Computed values

formula  space group  method  remark  theoretical electronic band gap [eV]
PrSmS3  Pnma, orthorhombic  HSE06 hybrid DFT  4f levels left out  1.50
scheelite-type potassium perrhenate  -  HSE06 hybrid DFT  -  5.87
Tb3CuO6  P-1, triclinic  r²SCAN+U  4f levels left out  1.03
Cs2SiSe4  C2/m  DD-RSH-CAM with spin-orbit coupling  -  3.84